Calculated properties

| Compound | Space group | System | Method | Remark | Result |
|---|---|---|---|---|---|
| LiCuGa2Se4 | I-42m, No. 121 | - | AM05 | doubtful: it includes the strain energy of another functional's geometry | heat of formation -0.65 eV/atom |
| ordered In0.2Ga0.8As | Imm2, No. 44 | - | GGA-PBEsol | - | volume 23.7 A^3/atom |
| HgAlAsSe | R3m, No. 160 | - | evGW@r²SCAN | - | calculated band gap 1.22 eV |
| ordered In0.5Ga0.25Al0.25Sb0.75As0.25 | P1, No. 1 | - | GGA-PBEsol | doubtful: the gap is so narrow that the bands may be crossed or inverted | calculated band gap 0.08 eV |
| InAu2Sb | Pm, No. 6 | -1.5% uniaxial strain parallel to [010] | r²SCAN+SOC | - | electronic density of states near the Fermi level (within about 0.2 eV) 0.384 states/eV per atom; average band velocity magnitude at EF 9.080 10⁵ m/s; energy difference ΔE with respect to the unstrained lattice 0.707 meV per atom; uniaxial stress σ (positive in tension) -0.648 GPa |
| ScPtPdIn | F-43m | - | r²SCAN | - | volume 17.4 A^3/atom |
| MoAu3Zn2 | P4/mmm, No. 123 | lattice fixed to that of MoRh3Zn2 | GGA-PBEsol | - | out-of-plane (c-axis) ρλ product 13.91 10⁻¹⁶ Ω m² |
| Ti4AuZnC2 | P-6m2, No. 187 | - | AM05 | - | volume 13.4 A^3/atom |
| ordered AgInSe0.5S1.5 | C2, No. 5 | biaxial ε∥ = +0.5%, (001) plane | r²SCAN | - | lowest optical-branch frequency at the BZ center (negative for an imaginary mode) 27.56 cm⁻¹ |
| Fe2IrAl3 | P4/mmm | - | PBEsol+SOC | - | net spin moment 0.18 Bohr magnetons per atom |
| HfSnS2Te2 | P3m1 | - | LDA | - | electronic density of states near the Fermi level (within about 0.2 eV) 0.247 states/eV per atom |
| Sr4OSe3 | R-3m, No. 166 | - | GGA-PBEsol | - | calculated min. direct gap 2.489 eV |
| Cd6ZnTe7 | R3m, No. 160 | - | HSE | - | calculated band gap 1.52 eV |
| LuNi4Al | F-43m, No. 216 | - | HSE12s | - | electronic density of states near the Fermi level (within about 0.2 eV) 0.536 states/eV per atom |
| Hf4ZrRh | P4/mmm | - | r²SCAN | - | out-of-plane (c-axis) ρλ product 24.49 10⁻¹⁶ Ω m² |
| CsMg4As3 | P4/mmm, No. 123 | - | r²SCAN | - | reciprocal of the direction-averaged inverse hole effective mass 1.023 m₀ |
| Ba2ZrPdO6 | Fm-3m, No. 225 | - | LDA | doubtful | electron band mass 0.39 m₀ |
| ordered GaP0.5Sb0.5 | R3m, No. 160 | -1.2% uniaxial strain parallel to [0001] | PET-MAD-S 1.6 (machine-learned potential) | - | volume 24.3 A^3/atom |
| RhPSe | P213, No. 198 | - | OFR2 | - | heat of formation -0.72 eV/atom |
| Ag2ZnSiS2Se2 | Fmm2, No. 42 | - | GGA-PBEsol | - | reciprocal of the direction-averaged inverse hole effective mass 0.631 m₀; shear modulus (VRH average) 20.17 GPa; aggregate Young's modulus Y (VRH) 54.97 GPa; largest normal-mode wavenumber at the simulation cell's Brillouin-zone center 458.8 cm⁻¹; polycrystalline Poisson's ratio ν (Hill average) 0.363; isotropic aggregate VP 4.302 km/s |
| Cu3Zn | I4/mmm, No. 139 | - | vdW-DF3-opt2 | - | electronic density of states near the Fermi level (within about 0.2 eV) 0.287 states/eV per atom; average band velocity magnitude at EF 11.46 10⁵ m/s |
| W3NbGeSi7 | P4mm, No. 99 | - | GGA-PBEsol | - | stiffness matrix element C33 496.3 GPa; stiffness matrix element C44 202.9 GPa; polycrystalline Poisson's ratio ν (Hill average) 0.174; isotropic aggregate VP 7.024 km/s; isotropic aggregate VS 4.411 km/s; θD from elastic constants 603.0 K |
| Sc3Ir2Ga | P4/mmm, No. 123 | - | LDA | doubtful | electronic density of states near the Fermi level (within about 0.2 eV) 0.353 states/eV per atom |
| Sc2RuAg2 | I4/mmm, No. 139 | - | PET-OMat-S (machine-learned potential) | - | lowest optical-branch frequency at the BZ center (negative for an imaginary mode) 102.7 cm⁻¹ |
| LaNiN | P42/mmc, No. 131 | - | optB88-vdW | - | electronic density of states near the Fermi level (within about 0.2 eV) 0.481 states/eV per atom |
| Ga2N | R-3m | - | r²SCAN | without LO-TO splitting | highest-frequency Γ mode without LO–TO splitting 373 cm⁻¹ |
| TiCu3 | Fm-3m, No. 225 | - | r²SCAN | - | lowest optical-branch frequency at the BZ center (negative for an imaginary mode) 156.4 cm⁻¹ |
| Sc3VO4Br4 | Fmm2 | at 6 GPa | vdW-DF2 | - | volume 18.8 A^3/atom |
| ZrNi5As | P4/mmm, No. 123 | lattice fixed to that of ZrPd5As | OFR2 | - | electronic density of states near the Fermi level (within about 0.2 eV) 0.600 states/eV per atom |
| MgNi2Si2 | I4/mmm, No. 139 | - | SCAN | - | electronic density of states near the Fermi level (within about 0.2 eV) 0.478 states/eV per atom |
| La2YFe2RuSi6 | C2/m | - | PET-OMat-S (machine-learned potential) | - | bulk modulus 111 GPa |
| ZrVSe2Te2 | P3m1, No. 156 | - | r²SCAN+rVV10 | - | ρ_calc 5.935 g/cm3; mean nearest-neighbor separation 2.670 Å; a-axis length 3.741 Å; c lattice constant 12.82 Å; mean distance d_avg of the 6 nearest atoms from the V site 2.648 Å |